First-principles data

rev-vdW-DF2 run on Co(CH2CHCH2)_ads + H_ads -> Co_ads + CH3CHCH2_ads on CoSi2(111) (Si-terminated) (remark: the saddle is only one stage's, and another may be higher; DFT didn't follow the whole path) finished: Co-C distance in the transition state (breaking bond) = 2.90 Å, C-H distance in the transition state (forming bond) = 1.10 Å, magnitude of the transition state's imaginary frequency (rigid slab) = 76 cm-1, net Bader charge on the adsorbate in the transition state = -0.95 e, zero-point correction to the forward barrier = 0.08 eV